PBEsol gives HfSnO3 [R3m] a calculated band gap of 2.7 eV.
r2SCAN predicts that B3NP2 [Imm2] (+1.5% uniaxial strain along [010]) has a volume of 10 Å³/atom.
LDA predicts that ordered Si0.375Ge0.625 [P-43m] has a volume of 21 Å³/atom.
optB88-vdW gives D022 Pd3V (+2% biaxial (001) strain at constant perpendicular cell length) a density of states within about 0.2 eV of the Fermi level of 0.893 states/eV per atom, a mean Fermi velocity of 2.801 10⁵ m/s, a spin polarisation near the Fermi level of 42.54 % and a largest spin moment on one atom of 0.760 μB.